Computed values

Crystal & Case & Functional & Remark & Initial-state O 1s binding-energy shift (relative to its element's mean in the defect-free film) [eV] & Initial-state O 1s binding-energy shift (relative to the same atom without the defect) [eV] \\
\hline
non-crystalline In–Ga–Zn oxide with [In]:[Ga]:[Zn] = 1:1:4 & O atom (bonded to 1 In, 1 Ga and 2 Zn; 3.22 Å from the defect) at interstitial H (charge -1; as a hydroxyl; nearest metals Zn at 2.5 Å, In at 2.6 Å, Zn at 2.9 Å, In at 2.9 Å and Zn at 3.4 Å) & DFT-r2SCAN & not checked against measurements; a learned potential made the glass; metals trap two of the electrons, and in HSE06 such forms are almost never as stable as charge +1; includes a lasting rearrangement of the glass; without the cell's charged background, about 0.2 eV higher per unit of positive charge; with the core hole its sign may differ & 0.21 & 0.02 \\
amorphous In-Ga-Zn oxide (In:Ga:Zn = 1:3:6) & O atom (bonded to 2 Ga and 1 Zn; 3.04 Å from the defect) (the higher in shift of 2 such) at an O vacancy (charge 0; the missing O was bonded to 1 Ga and 3 Zn; nearest metals Zn at 1.5 Å, Ga at 1.6 Å, Zn at 2.0 Å, Zn at 2.7 Å and Zn at 3.5 Å) & DFT-r2SCAN & not checked against measurements; a learned potential made the glass; with the core hole its sign may differ & 0.24 & -0.06 \\